m-phase ZrO2 (P21/c) with a cerium content of 6.25% of all cations, lattice-matched to the polar phase's (001) plane under 0% biaxial strain, own minimum-energy orientation, cation disorder from a single Zr30Ce2O64 SQS by DFT (LDA) (remark: not checked against measurements) => energy difference from the polar Pca2_1 film, E − E_film(Pca2_1) -20.8 meV per formula unit
Ce-substituted Pca2₁ Hf0.5Zr0.5O2, 6.25% of cation sites, lattice-matched to the polar phase's (001) plane under -2% biaxial strain, own minimum-energy orientation, cation disorder from a single Hf15Zr15Ce2O64 SQS by DFT (LDA) (remark: not checked against measurements) => energy difference from the polar Pca2_1 film, E − E_film(Pca2_1) -24.4 meV per formula unit
vacancy-compensated Al-doped ZrO2 (monoclinic, P21/c) with 6.25% Al on cation sites and 1.56% vacancies on O sites, lattice-matched to the polar phase's (001) plane under 0% biaxial strain, own minimum-energy orientation, cation disorder from a single Zr30Al2O63 SQS by DFT (r2SCAN) (remark: not checked against measurements) => energy difference from the polar Pca2_1 film, E − E_film(Pca2_1) -31.0 meV per formula unit
Sc:Hf0.5Zr0.5O2 in the antipolar Pbca phase, 6.25 cation% Sc, with compensating V_O on 1.56% of O sites, lattice-matched to the polar phase's (001) plane under -3% biaxial strain, own minimum-energy orientation, cation disorder from a single Hf15Zr15Sc2O63 SQS by r²SCAN+rVV10 (remark: not checked against measurements) => energy difference from the polar Pca2_1 film, E − E_film(Pca2_1) -88.2 meV per formula unit
vacancy-compensated Ga-doped Hf0.5Zr0.5O2 (monoclinic, P21/c) with 6.25% Ga on cation sites and 1.56% vacancies on O sites, lattice-matched to the polar phase's (001) plane under -3% biaxial strain, own minimum-energy orientation, cation disorder from a single Hf15Zr15Ga2O63 SQS by DFT (r2SCAN) (remark: not checked against measurements) => energy difference from the polar Pca2_1 film, E − E_film(Pca2_1) -46.2 meV per formula unit
vacancy-compensated Al-doped Pca2₁ HfO2, Al on 6.25% of cation sites and vacancies on 1.56% of O sites, lattice-matched to the polar phase's (001) plane under -1% biaxial strain, own minimum-energy orientation, cation disorder from a single Hf30Al2O63 SQS by DFT (PBEsol) (remark: not checked against measurements) => energy difference from the polar Pca2_1 film, E − E_film(Pca2_1) 0.0 meV per formula unit
antipolar orthorhombic (Pbca) Hf0.5Zr0.5O2 with Y on 6.25% of the cation sites and compensating vacancies on 1.56% of the O sites, clamped to the polar phase's (111) plane at -1% biaxial strain, in its own lowest orientation, one quasi-random Hf15Zr15Y2O63 cell by DFT (LDA) (remark: not checked against measurements) => energy difference from the polar Pca2_1 film, E − E_film(Pca2_1) -12.0 meV per formula unit
vacancy-compensated La-doped Hf0.5Zr0.5O2 (monoclinic, P21/c) with 6.25% La on cation sites and 1.56% vacancies on O sites, lattice-matched to the polar phase's (001) plane under -3% biaxial strain, own minimum-energy orientation, cation disorder from a single Hf15Zr15La2O63 SQS by DFT (r2SCAN) (remark: not checked against measurements) => energy difference from the polar Pca2_1 film, E − E_film(Pca2_1) -15.5 meV per formula unit
ZrO2 (T phase, P42/nmc symmetry), epitaxial constraint: polar phase (111), biaxial strain +1%, orientation chosen by lowest energy for this phase by HSE06 on r²SCAN+rVV10 geometries (remark: the same calculation in r2SCAN+rVV10 missed its lab check) => energy difference from the polar Pca2_1 film, E − E_film(Pca2_1) 30.7 meV per formula unit
vacancy-compensated Ca-doped Pca2₁ HfO2, Ca on 3.12% of cation sites and vacancies on 1.56% of O sites, lattice-matched to the polar phase's (111) plane under +1% biaxial strain, own minimum-energy orientation, cation disorder from a single Hf31CaO63 SQS by r²SCAN+rVV10 (remark: not checked against measurements) => energy difference from the polar Pca2_1 film, E − E_film(Pca2_1) 0.0 meV per formula unit
tetragonal ZrO2:Ti (P42/nmc, Ti at 6.25% of cations), lattice-matched to the polar phase's (111) plane under 0% biaxial strain, own minimum-energy orientation, cation disorder from a single Zr30Ti2O64 SQS by DFT (r2SCAN) (remark: the same calculation in r2SCAN+rVV10 missed its lab check) => energy difference from the polar Pca2_1 film, E − E_film(Pca2_1) 18.7 meV per formula unit
Gd:ZrO2 in the antipolar Pbca phase, 6.25 cation% Gd, with compensating V_O on 1.56% of O sites, lattice-matched to the polar phase's (001) plane under -2% biaxial strain, own minimum-energy orientation, cation disorder from a single Zr30Gd2O63 SQS by DFT (r2SCAN) (remark: not checked against measurements) => energy difference from the polar Pca2_1 film, E − E_film(Pca2_1) -34.1 meV per formula unit
tetragonal P42/nmc ZrO2 with Y and Ta substituting 6.25% and 6.25% of the cations, respectively, lattice-matched to the polar phase's (001) plane under 0% biaxial strain, own minimum-energy orientation, cation disorder from a single Zr28Y2Ta2O64 SQS by DFT (LDA) (remark: the same calculation in r2SCAN+rVV10 missed its lab check) => energy difference from the polar Pca2_1 film, E − E_film(Pca2_1) 15.3 meV per formula unit
tetragonal (P42/nmc) Hf0.5Zr0.5O2 with Mg on 3.12% of the cation sites and compensating vacancies on 1.56% of the O sites, clamped to the polar phase's (111) plane at 0% biaxial strain, in its own lowest orientation, one quasi-random Zr16Hf15MgO63 cell by r²SCAN+rVV10 (remark: this method missed its lab check) => energy difference from the polar Pca2_1 film, E − E_film(Pca2_1) 38.2 meV per formula unit
polar orthorhombic (Pca21) Hf0.5Zr0.5O2 with Ca on 3.12% of the cation sites and compensating vacancies on 1.56% of the O sites, clamped to the polar phase's (111) plane at 0% biaxial strain, in its own lowest orientation, one quasi-random Zr16Hf15CaO63 cell by DFT (r2SCAN) (remark: not checked against measurements) => energy difference from the polar Pca2_1 film, E − E_film(Pca2_1) 0.0 meV per formula unit
antipolar HfO2, orthorhombic, SG 61 (Pbca), epitaxial constraint: polar phase (011), biaxial strain -1%, orientation chosen by lowest energy for this phase by r²SCAN+rVV10 (remark: not checked against measurements) => energy difference from the polar Pca2_1 film, E − E_film(Pca2_1) -22.5 meV per formula unit